Computed values

| compound | space group | measured | theory | result |
|---|---|---|---|---|
| MgAt2 | I-42d | - | GGA-PBEsol | formation energy from the elements -0.94 eV atom⁻¹ |
| kesterite copper zinc tin selenide | #82 | band gap = 1.0 eV (direct) | HSE | calculated minimum direct band gap 0.804 eV |